crystal, space group, case, theory, remark, result
LaNi9In2, P4/mbm, "(100) surface, 4.1 Å film", PBEsol+DMFT, -, largest lasting moment of a d shell in the paramagnet 0.325 μB; largest instantaneous moment of a d shell 1.019 μB; mass enhancement of the quasiparticles 2.317
Nb₂FePd, No. 123, "Ni replacing Fe, 12.5% Ni doping", PBEsol+DMFT, -, largest lasting moment of a d shell in the paramagnet 0.497 μB; largest instantaneous moment of a d shell 1.822 μB
Ti₄SnN₂O(112̄0) slab, No. 187, slab thickness = 4.6 Å, PBEsol+DMFT, -, largest lasting moment of a d shell in the paramagnet 0.254 μB; largest instantaneous moment of a d shell 1.540 μB; mass enhancement of the quasiparticles 1.274
Co₃Tl₂O₈, No. 12, -, PBEsol+DMFT, -, largest lasting moment of a d shell in the paramagnet 0.478 μB; largest instantaneous moment of a d shell 1.310 μB; mass enhancement of the quasiparticles 1.637
MnRu₅Al₄, No. 123, -, PBEsol+DMFT, -, largest lasting moment of a d shell in the paramagnet 2.796 μB; largest instantaneous moment of a d shell 3.153 μB
RhAsSe, No. 198, -, PBEsol+DMFT, -, largest lasting moment of a d shell in the paramagnet 0.000 μB; largest instantaneous moment of a d shell 1.176 μB
Sc₄TiN₄, No. 87, -, PBEsol+DMFT, -, largest lasting moment of a d shell in the paramagnet 0.158 μB; largest instantaneous moment of a d shell 1.443 μB; mass enhancement of the quasiparticles 1.103
K2TlFeO4, I-4, "Ti substituting for Fe, 1 in 4", PBEsol+DMFT, not the ground state, largest lasting moment of a d shell in the paramagnet 4.637 μB; largest instantaneous moment of a d shell 4.673 μB
Tl2Cr2PbO8, R-3m, "neutral O vacancy (site 1 of 2), 26-atom cell", PBEsol+DMFT, -, largest lasting moment of a d shell in the paramagnet 1.996 μB; largest instantaneous moment of a d shell 2.402 μB
orthorhombic CuGeO₃, -, "Co replacing Cu, 1-in-6 replacement", PBEsol+DMFT, not the ground state, largest lasting moment of a d shell in the paramagnet 2.876 μB; largest instantaneous moment of a d shell 2.901 μB
chalcopyrite CdSnP₂, -, "Mo replacing Cd, 1-in-8 replacement", PBEsol+DMFT, -, largest lasting moment of a d shell in the paramagnet 0.268 μB; largest instantaneous moment of a d shell 1.663 μB
Co₃PdNi₄, No. 160, -, PBEsol+DMFT, -, largest lasting moment of a d shell in the paramagnet 1.318 μB; largest instantaneous moment of a d shell 1.792 μB
CV₂, No. 164, "Sn replacing vanadium, 16.7% Sn doping", PBEsol+DMFT, -, largest lasting moment of a d shell in the paramagnet 0.149 μB; largest instantaneous moment of a d shell 1.789 μB
RuWO₅(110) slab, No. 51, slab thickness = 4.0 Å, PBEsol+DMFT, -, largest lasting moment of a d shell in the paramagnet 0.601 μB; largest instantaneous moment of a d shell 1.770 μB; mass enhancement of the quasiparticles 1.413
MnAgIn2Se4, I-42m, -, PBEsol+DMFT, -, largest lasting moment of a d shell in the paramagnet 4.191 μB; largest instantaneous moment of a d shell 4.253 μB
Sc₂RuIn, No. 123, -, PBEsol+DMFT, -, largest lasting moment of a d shell in the paramagnet 0.023 μB; largest instantaneous moment of a d shell 1.455 μB; mass enhancement of the quasiparticles 1.033